| Crystal | Space group | System | Functional | Remark | Isotropic hyperfine parameter A_iso of ¹⁴N [MHz] | ¹⁴N dipolar HFCC A_dip (A∥ = A_iso + 2A_dip) [MHz] |
|---|---|---|---|---|---|---|
| wurtzite AlN | P63mc | Y on Al's site next to Zn on Al's site, charge 0, spin 1/2, about Cs symmetry, nucleus: N with 2 Al at 1.86 to 1.87 Å, 1 Zn at 2.07 Å and 1 Y at 2.17 Å, with the most spin | r2SCAN on HSE06 geometries | in a test radical the isotropic part was over 25% off the all-electron value | 36.5 | 26.2 |